First-principles data

I4 In2 Rb1 Tl1 (space group P2/m), Cd-for-Tl substitution, 1/4 substitution / HSE06 / calculated largest spacing between adjacent energy levels near the Fermi level: 1.472 eV / calculated highest occupied to lowest unoccupied eigenvalue gap: 0.000 eV
Lu1 O2 Rb1 (space group P63/mmc) / MACE-MPA-0 (machine-learned potential) / GH: 50.73 GPa / VRH Young's modulus: 126.5 GPa / C11: 182.8 GPa / C12: 54.77 GPa / C13: 28.79 GPa / C33: 164.2 GPa